{"compound": "BiVBr6", "system": "2D sheet, uniaxial ε = +3% along the shortest lattice translation", "method": "r2SCAN meta-GGA", "net magnetic moment μ [μB per atom]": 0.25}
{"compound": "rhombohedral BiFeO3", "space_group": "R3c", "system": "at 1.5 GPa", "method": "DFT (PBE)", "net magnetic moment μ [μB per atom]": 0.00, "experiment": "BiFeO3 (perovskite): saturation moment per atom 0.01 μB (in a saturating field, 5 K, weak ferromagnetism of canted antiferromagnet, epitaxial film, SQUID magnetometry)"}
{"compound": "IrSnO4", "space_group": "Cmmm", "system": "(100) in-plane biaxial strain of +3%", "method": "DFT (PBE)", "net magnetic moment μ [μB per atom]": 0.09}
{"compound": "CoNiSn2", "space_group": "Pmma", "method": "DFT-LDA", "net magnetic moment μ [μB per atom]": 0.15}
{"compound": "Zn4CoGaO7", "space_group": "P6_3/mmc", "method": "PBE+U", "net magnetic moment μ [μB per atom]": 0.31}
{"compound": "BaFe2Mn2O8", "space_group": "R-3", "method": "PBE+U", "net magnetic moment μ [μB per atom]": 0.00}
{"compound": "Fe5CoNi4", "space_group": "C2/m", "method": "DFT (PBEsol)", "net magnetic moment μ [μB per atom]": 1.70}
{"compound": "Cu2Sb-type MnAlGe", "space_group": "P4/nmm", "method": "DFT (PBEsol)", "net magnetic moment μ [μB per atom]": 0.59, "experiment": "saturation moment per atom 0.567 μB (Cu2Sb type, spontaneous moment)"}
{"compound": "EuGaO3", "space_group": "C2/m", "system": "-0.8% uniaxial deformation along [100]", "method": "DFT (PBEsol)", "net magnetic moment μ [μB per atom]": 1.20}
{"compound": "Mn2PBr", "space_group": "Cm", "system": "+2% [100] uniaxial strain, lateral dimensions fixed", "method": "r2SCAN meta-GGA", "net magnetic moment μ [μB per atom]": 0.00}
{"compound": "hexagonal LuMnO3", "space_group": "P6_3cm", "method": "PBE+U", "net magnetic moment μ [μB per atom]": 0.00}
{"compound": "VWN2Se2", "space_group": "P4/mmm", "system": "-1.5% biaxial strain in the (001) plane", "method": "PBE+D3(BJ)", "net magnetic moment μ [μB per atom]": 0.14}
{"compound": "InFeO3", "space_group": "R-3", "method": "DFT (PBEsol)", "net magnetic moment μ [μB per atom]": 0.00}
{"compound": "HfTiV2O8", "space_group": "Imm2", "method": "LAK", "net magnetic moment μ [μB per atom]": 0.17}
{"compound": "NiSe", "space_group": "F-43m", "system": "keeping the CuSe lattice", "method": "DFT (PBEsol)", "net magnetic moment μ [μB per atom]": 0.00}
{"compound": "Ba2MnGaO5", "space_group": "Ima2", "method": "r2SCAN meta-GGA", "net magnetic moment μ [μB per atom]": 0.44}
{"compound": "CuGeO2", "space_group": "Cmc2_1", "system": "keeping the SnGeO2 lattice", "method": "rev-vdW-DF2", "net magnetic moment μ [μB per atom]": 0.12}
{"compound": "Ba6Ti5MnO18", "space_group": "P3m1", "method": "PBE+U", "net magnetic moment μ [μB per atom]": 0.10}
{"compound": "Sr3CdFe2O6", "space_group": "C2/m", "method": "DFT (PBEsol)", "net magnetic moment μ [μB per atom]": 0.55}
{"compound": "La3Re2O10", "space_group": "C2/m", "system": "-2.25% biaxial strain in the (001) plane", "method": "LAK", "net magnetic moment μ [μB per atom]": 0.07}
{"compound": "Rb5Mn3O6", "space_group": "I-42d", "method": "PBE+U", "net magnetic moment μ [μB per atom]": 1.00}
{"compound": "LiMnPO4", "space_group": "R-3", "method": "SCAN", "remark": "not the ground state", "net magnetic moment μ [μB per atom]": 0.71}
{"compound": "Cu3Mn", "space_group": "Pmmm", "system": "+1.5% biaxial strain in the (001) plane", "method": "DFT (PBEsol)", "net magnetic moment μ [μB per atom]": 0.00}
{"compound": "NiIn2S4", "space_group": "Fd-3m", "method": "DFT (PBE)", "net magnetic moment μ [μB per atom]": 0.27}
{"compound": "MnFe2Ni3", "space_group": "Pmmm", "system": "(100) in-plane biaxial strain of +1.5%", "method": "DFT (PBEsol)", "net magnetic moment μ [μB per atom]": 1.44}
{"compound": "MoVP2I2", "space_group": "P-6m2", "system": "at 1 GPa", "method": "r2SCAN meta-GGA", "remark": "doubtful", "net magnetic moment μ [μB per atom]": 0.50}
{"compound": "HfV3O8", "space_group": "Pmmm", "method": "optB88-vdW", "net magnetic moment μ [μB per atom]": 0.25}
{"compound": "MgMnW2O8", "space_group": "C2/m", "method": "r2SCAN meta-GGA", "net magnetic moment μ [μB per atom]": 0.42}
{"compound": "VRu2NiSi4", "space_group": "Pm", "system": "keeping the HfRu2NiSi4 lattice", "method": "r2SCAN meta-GGA", "net magnetic moment μ [μB per atom]": 0.22}
{"compound": "LiMn2PbF9", "space_group": "C2/c", "method": "r2SCAN meta-GGA", "net magnetic moment μ [μB per atom]": 0.61}
{"compound": "CdMn2O4", "space_group": "Fddd", "method": "revTPSS", "net magnetic moment μ [μB per atom]": 0.00}
{"compound": "HgFeO2", "space_group": "Fddd", "method": "r2SCAN meta-GGA", "net magnetic moment μ [μB per atom]": 0.00}